DFT results

With LDA, we obtain for BiI3-type iron(III) chloride (remark: not the ground state) a total magnetic moment per atom of 1.2 μB per atom.

Calculations on a film, in (100) orientation, of CoPd (t_film ≈ 8 Å, surface ∥ parent {110}_cubic) with LDA yield a total magnetic moment per atom of 1.1 μB per atom.

With LDA, we obtain for NiGaS2Br2 (Pmm2) (remark: doubtful) a total magnetic moment per atom of 0.0 μB per atom.

With r2SCAN+rVV10, we obtain for Mn6ZnGaN2 (No. 225) a total magnetic moment per atom of 1.7 μB per atom.

Calculations on FePt4Co2Ni (No. 115) with LDA yield a total magnetic moment per atom of 1.0 μB per atom.

With GGA-PBEsol, we obtain for a film, in (11-20) orientation, of ordered Mg0.5Zn0.5O (~8 Å thick ({110} of the parent cubic lattice), outermost Mg replaced by Ni) a total magnetic moment per atom of 0.2 μB per atom.

With GGA-PBEsol, we obtain for a (11-20)-oriented surface of MnCoS2 (No. 166) (d_slab = 5.3 Å) a total magnetic moment per atom of 1.2 μB per atom.

Calculations on a (100)-oriented surface of Sr2CoReO6 (No. 87) (d_slab = 8.4 Å) with GGA-PBE (remark: not the ground state) yield a total magnetic moment per atom of 0.2 μB per atom.

With GGA-PBEsol, we obtain for a (0001)-oriented surface of C40 vanadium disilicide (No. 180) (d_slab = 6.3 Å) a total magnetic moment per atom of 0.3 μB per atom.

With GGA-PBEsol, we obtain for Fe3NiSi2 (No. 38) a total magnetic moment per atom of 0.8 μB per atom.

Calculations on a (110)-oriented surface of Al2MnCu (No. 123) (d_slab = 5.9 Å) with r²SCAN yield a total magnetic moment per atom of 0.8 μB per atom.

With GGA-PBEsol, we obtain for CrGe2Se2S (No. 71) a total magnetic moment per atom of 0.7 μB per atom.

Calculations on a (001)-oriented surface of Fe (elemental iron) (No. 225) (d_slab = 13.6 Å) with GGA-PBE (remark: doubtful) yield a total magnetic moment per atom of 1.2 μB per atom.

With GGA-PBE, we obtain for a (100)-oriented surface of MnNbO4 (No. 119) (d_slab = 3.9 Å) a total magnetic moment per atom of 0.7 μB per atom.

Calculations on a film, in (100) orientation, of ordered NiGe0.5Si0.5 (about 9 Å thick, with vanadium in place of the outermost germanium) with PBE+rVV10L yield a total magnetic moment per atom of 0.3 μB per atom.

With r²SCAN, we obtain for a (001)-oriented surface of G-phase MnAl12 (d_slab = 3.7 Å) a total magnetic moment per atom of 0.3 μB per atom.

With GGA-PBEsol, we obtain for a (001)-oriented surface of fcc cobalt metal (d_slab = 10.4 Å) a total magnetic moment per atom of 1.7 μB per atom.

With HSE, we obtain for a (001)-oriented surface of Co3Se4 (tricobalt tetraselenide) (No. 12) (d_slab = 15.8 Å) a total magnetic moment per atom of 0.4 μB per atom.

With GGA-PBE, we obtain for IrCo2Al (No. 71) a total magnetic moment per atom of 0.9 μB per atom.

With GGA-PBEsol, we obtain for a (111)-oriented surface of Rb2OsBr6 (No. 225) (d_slab = 6.0 Å) a total magnetic moment per atom of 0.2 μB per atom.

With GGA-PBEsol, we obtain for the (100) surface of Mn2Sb (P4/nmm) (7.7 Å film) (remark: not the ground state) a total magnetic moment per atom of 2.0 μB per atom.

Calculations on a film, in (101) orientation, of NiFe (about 10 Å thick, with manganese in place of the outermost iron) with GGA-PBE yield a total magnetic moment per atom of 1.8 μB per atom.

With HSE, we obtain for MnCl3 (manganese trichloride) (No. 153) (remark: not the ground state) a total magnetic moment per atom of 1.0 μB per atom.

With GGA-PBE, we obtain for Be3MnCoZn3 (P-4m2) a total magnetic moment per atom of 0.2 μB per atom.